Computed values

With transition-state theory on rev-vdW-DF2//r2SCAN+rVV10, we obtain for (1-ethyl-1,4-cyclohexadiene)(ethylbenzene)ruthenium adsorbed on a full inhibitor layer of acetic acid (bound by AcOH + OH* → C2H3O2* + H2O; 3.4 per nm²) on a-SiO$_2$ with a surface OH coverage of 4.1 per nm² (at a gas pressure of 10 Pa, in a 1.45 nm² simulation cell) (remark: not checked against measurements; one patch of a glass that a learned potential made; the slab has a lower form; with estimated vibrations) a log10 of the equilibrium fractional coverage by the intact molecule, ignoring reactions (250 °C) of -9.3.